Simulation summary

| Crystal | Symmetry | Case | Functional | Remark | Result |
|---|---|---|---|---|---|
| La$_{2}$O$_{3}$(0001) (hexagonal, hydroxylated, 10.0 OH/nm²) | - | surface O atom (bonded to 2 La, and to C of the adsorbate; accepting an H bond from O; level with the adsorbate-free surface's top heavy atom) beside intact adsorbed hexafluoroacetylacetone (enol), coverage 0.83 per nm² | r2SCAN ΔSCF on r2SCAN+rVV10 geometries | its lab check passed, but had no case like this; one of several forms of this termination; the surface is metastable, as it has a lower form; the substrate's O line converged slowly; a bond of the surface opens | O 1s core-level shift excluding final-state screening, relative to the same line of the substrate 1.40 eV |
| monoclinic zirconium dioxide | - | $\mathrm{Nb_{Zr}}$-$\mathrm{Sr_{Zr}}$, charge 0, spin 1/2, about C1 symmetry, nucleus: Zr with 7 O at 2.03 to 2.25 Å, 3.12 Å from the atom with the most spin | HSE | this charge is never the stable one; the isotropic part lacks core polarization | axial hyperfine parameter b of ⁹¹Zr (defined by A∥ = a + 2b) 0.19 MHz |
| the reaction Mo(acac)3* → Mo(acac)2* + acac* on Mo(110) precovered with 9.1 H per nm² | - | 1.75 nm² cell, acac: acetylacetonate | harmonic transition-state theory on optB88-vdW//rev-vdW-DF2 | the same calculation in rev-vdW-DF2 missed its lab check on clean surfaces' barriers; may be too fast, as any rise to the separated fragments isn't counted | log10 of the forward rate coefficient in s⁻¹ at 200 °C 8.3; log10 of the forward rate coefficient in s⁻¹ at 300 °C 9.1; log10 of the forward rate coefficient in s⁻¹ at 400 °C 9.7; log10 γ (reaction probability per gas-phase collision with the surface, no blocking by the layer, 300 °C) 0.0 |
| aluminum nitride | - | $\mathrm{Ge_{Al}}$-$\mathrm{V_{N}}$, charge -1, spin 1/2, about Cs symmetry, nucleus: Ge with 3 N at 1.98 to 2.01 Å, part of the defect, 2.86 Å from the atom with the most spin | HSE | this charge is never the stable one; the isotropic part lacks core polarization | ⁷³Ge Fermi contact hyperfine interaction 29.4 MHz; ⁷³Ge anisotropic hf coupling A$_{aniso}$ (A∥ = A$_{iso}$ + 2A_aniso) -2.80 MHz |
| bare anatase TiO2(101) | - | O atom (in C9H21O3Ti; bonded to C and Ti) of the adsorbed product of the step Ti(OiPr)4 → Ti(OiPr)3* + OiPr*, coverage 0.86 per nm² | r2SCAN on r2SCAN+rVV10 geometries | the product may have lower forms | Bader charge on O in the ground state -1.13 e; Q$_{Bader}$ of O (final state, incl. core-hole charge) -0.69 e; core-hole-induced increase in the adsorbate's Bader electron count (overestimates CT) 0.29 |
| bare Cu(111) | - | surface Cu atom (bonded to 9 Cu, and to Cl of the adsorbate; level with the adsorbate-free surface's top heavy atom; one of 3 alike) beside reacted WO2Cl2 (split into ClO2W (on Cu) and Cl (on Cu)), coverage 1.14 per nm² | PBEsol ΔSCF on r2SCAN+rVV10 geometries | its lab check passed, but had no case like this; other products may be lower | E$_{B}$(Cu 2p3/2) (E$_{F}$ = 0, calibrated to one experimental line) 932.60 eV; ΔBE(Cu 2p3/2) vs. the substrate peak -0.21 eV |
| amorphous phase of In-Ga-Zn-O with 4:2:3 cation stoichiometry | - | O atom (neighbours Ga at 1.97 Å (which has 6 O), In at 2.09 Å (4 O), In at 2.09 Å (5 O); 3.55 Å from the defect) at an O vacancy holding one H (charge -1; as H on metal; the missing O was bonded to 1 In, 1 Ga and 2 Zn; nearest metals Ga at 1.7 Å, Zn at 1.9 Å, Zn at 1.9 Å, In at 2.6 Å and Ga at 3.2 Å) | LAK ΔSCF on r2SCAN geometries | not checked against measurements; a learned potential made the glass; metals trap two of the electrons, and in HSE06 such forms are almost never as stable as charge +1; without the cell's charged background, about 0.2 eV higher per unit of positive charge | XPS chemical shift ΔE$_{b}$ of the O 1s level relative to its mean in the defect-free film -0.34 eV |
| monoclinic (P21/c) HfO2 with Y on 6.25% of the cation sites and compensating vacancies on 1.56% of the O sites | - | clamped to the polar phase's (111) plane at +1% biaxial strain, in its own lowest orientation, one quasi-random Hf30Y2O63 cell | LDA | not checked against measurements | energy above the polar Pca2_1 film 29.0 meV per formula unit |
| Si-on-Al substitutional defect near the amorphous Al$_{2}$O$_{3}$/amorphous SiO$_{2}$ heterointerface | - | 0.1 Å into the amorphous Al2O3 from interface 2, at a site bonded to 4 O, Fermi level at the VBM of amorphous Al2O3, against Si and fcc Al | r²SCAN | one site in one model; not checked against measurements | formation energy of the defect with charge q = +1 -1.45 eV; formation energy of the defect with charge q = 0 3.22 eV |
| solid C3H9B3Cl9N3Si3 (SMILES Cl[Si](Cl)(Cl)CB1NB(C[Si](Cl)(Cl)Cl)NB(C[Si](Cl)(Cl)Cl)N1) | - | molecular crystal, space group R3c, 2 formula units per primitive cell | r2SCAN+rVV10//rev-vdW-DF2 | the same calculation in rev-vdW-DF2 missed its lab check on differences between like compounds; melting and decomposition are ignored | log10(p$_{vap}$/Pa) at 25 °C -7.7; log10(p$_{vap}$/Pa) at 150 °C 0.0; log10(p$_{vap}$/Pa) at 200 °C 1.9; log10(p$_{vap}$/Pa) at 250 °C 3.5; T$_{sub}$(P$_{vap}$ = 1 Torr) 479 K |
| third transition state (TS3) in the aqueous hydrolysis of the Si-N bond of the Si(NH$_{2}$)$_{2}$(OH)-NHSiH$_{3}$ cluster model of silicon nitride | - | 1 further explicit water, in pure water, associative path; at this point: H transfer | B3LYP-D4/C-PCM | - | distance between the central Si and the leaving N 2.004 Å; imaginary-mode frequency ν$_{i}$ (magnitude) 561 cm-1 |
| in-plane Hf diffusion at the Cu(111)/TiN(111) coincidence interface (Ti-terminated TiN) | - | matched at 4:3 surface cells, rotated by 30°, TiN strained by -2.4% and -2.4% | r²SCAN | this method missed its lab check; an idealized interface; may depend on the cell's width | activation energy difference relative to bulk diffusion, along the easiest direction -0.47 eV; lowest grain-boundary diffusion activation energy relative to bulk, including the segregation energy -0.52 eV |
| amorphous phase of In-Ga-Zn-O with 2:1:1 cation stoichiometry | - | O atom (neighbours Ga at 1.88 Å (which has 4 O), Zn at 1.98 Å (4 O), Zn at 2.15 Å (5 O), In at 2.23 Å (6 O)), defect-free, quenched sample 8, 1 eV broadening, energy scale calibrated to ZnO's measured peak | r2SCAN with half a core hole | not checked against measurements; a learned potential made the glass | X-ray absorption cross-section σ at O K-edge peak 1 of 3 1.25 Mb; maximum cross-section σ$_{max}$ of O K-edge absorption peak 2 of 3 1.17 Mb; O K-edge NEXAFS cross section at the 3rd of 3 maxima 0.71 Mb |
| amorphous indium-zinc oxide (1:2 In:Zn) | - | O atom (bonded to 1 In and 3 Zn; 3.17 Å from the defect) at an O vacancy holding one H (charge +1; as H on metal; the missing O was bonded to 2 In and 1 Zn; nearest metals Zn at 1.8 Å, In at 2.0 Å, In at 2.3 Å, In at 3.2 Å and Zn at 3.5 Å) | r²SCAN | such values missed their lab check; a learned potential made the glass | ¹⁷O quadrupole coupling constant (C_Q) 2.87 MHz; quadrupolar asymmetry parameter η$_{Q}$ 0.85 |
| reaction Sc(Me-amd)Cp2* → ScCp2* + Me-amd* on Al/Sc-terminated Al3Sc(111) precovered with 6.9 H per nm² | - | 2.03 nm² cell, Me-amd: N,N'-dimethylacetamidinate | optB88-vdW//rev-vdW-DF2 | the same calculation in rev-vdW-DF2 missed its lab check on clean surfaces' barriers; the search may have missed a lower arrangement of the layer; only an estimate, as no saddle converged; further bonds break past the saddle | E$_{a}$ from the adsorbed reactant 1.10 eV |
| amorphous indium-gallium oxide (2:1 In:Ga) | - | O atom (neighbours Ga at 2.00 Å (which has 5 O), In at 2.03 Å (5 O), In at 2.22 Å (6 O); 2.71 Å from the defect) at an O vacancy (charge 0; the missing O was bonded to 2 In and 1 Ga; nearest metals In at 1.7 Å, Ga at 1.9 Å, In at 2.4 Å, In at 3.4 Å and In at 3.4 Å) | r²SCAN | not checked against measurements; a learned potential made the glass; it may ionize in a larger cell; with the core hole its sign may differ | initial-state ΔBE(O 1s) vs. the O mean in the defect-free film -0.33 eV; initial-state O 1s core-level binding energy shift relative to the same atom in the defect-free structure 0.42 eV |
| transition state in the aqueous cleavage of the Ge-H bond of GeH2(SiH3)-H (a cluster model of SiGe) by water (helped by NH3) | - | 3 further explicit waters, etchant at 1 mol/L, direct path with no adduct; at this point: Ge-O forms, Ge-H breaks and 2 H transfers | B3LYP-D4/C-PCM | - | distance between the central Ge and the leaving H 2.184 Å; imaginary-mode frequency ν$_{i}$ (magnitude) 1126 cm-1; r(Ge–O, forming) 1.913 Å; angle between the forming bond and the leaving-group bond 174 ° |
| cubic elemental silver | Fm$\bar{3}$m, cubic | interstitial nitrogen diffusion, under 1 bar of N2, as if the solution stayed dilute and no compound formed | PBEsol + harmonic transition-state theory on rescaled r2SCAN geometries and vibrations | the same calculation in r2SCAN missed its lab check on diffusivities | log10 P (permeability in atoms/m/s, T = 100 °C) -29.4; log10 P (permeability in atoms/m/s, T = 400 °C) -8.1; log10 P (permeability in atoms/m/s, T = 800 °C) 1.8 |
| cubic cobalt disilicide | Fm$\bar{3}$m, cubic | cleavage fracture on a (111) plane decorated with C_Si substitutional defects, fluorite-type structure, 2.05 C per nm² or 1 per 4 primitive cells of the plane, neutral cell, cut between atomic planes 1.53 Å apart, with Si outermost on both sides | r²SCAN | r2SCAN probably overstates the clean faces' magnetism | tensile stress across the cleavage plane when rigidly opened by 0.25 Å 27.8 GPa; tensile stress across the cleavage plane when rigidly opened by 0.45 Å 31.6 GPa; tensile stress across the cleavage plane when rigidly opened by 0.65 Å 28.4 GPa; tensile stress across the cleavage plane when rigidly opened by 0.9 Å 21.5 GPa; tensile stress across the cleavage plane when rigidly opened by 1.4 Å 9.47 GPa; tensile stress across the cleavage plane when rigidly opened by 2.2 Å 2.62 GPa |
| CCHCHCHCCHCHC adsorbed on Rh(111) precovered with 6.0 O per nm² | - | 1.01 nm² cell | RPBE//rev-vdW-DF2 | the same calculation in rev-vdW-DF2 missed its lab check on clean surfaces; the layer rearranges into a higher form than its reference, and a lower one may exist | adsorption energy penalty vs. the clean surface (positive = weaker binding) 1.76 eV |
| N occupying the oxygen site in amorphous 2:3:1 In-Ga-Zn oxide | - | Fermi level at the conduction band minimum, against ½N2 and ½O2 | DD-PBE0 | a learned potential made the glass; not checked against measurements, and a related check on crystals missed | standard deviation of the formation energy over sites, charge state +1 0.54 eV |
| amorphous indium-gallium oxide (1:2 In:Ga) | - | In atom (bonded to 5 O at 2.09 to 2.19 Å), defect-free, quenched sample 8 | r2SCAN with semicore states | such values missed their lab check, which had only other elements; a learned potential made the glass | ¹¹⁵In quadrupolar coupling constant C_Q 81 MHz |
| reaction Al(Me-amd)I* → AlI* + Me-amd* on NiAl(100) | - | Me-amd: N,N'-dimethylacetamidinate | non-spin-polarized r2SCAN+rVV10//rev-vdW-DF2 in VASP | the same calculation in rev-vdW-DF2 missed its lab check; these minima needn't be the lowest | intrinsic forward barrier from the minimum immediately before the transition state 0.043 eV; barrier of the reverse reaction from the nearest minimum on the product side of the transition state 1.154 eV |
| lone Bi adatom at a step of Ni(100) whose edge runs along a close-packed row | - | - | RPBE | - | total-energy difference, adatom at the base of the step minus adatom on the terrace -0.198 eV |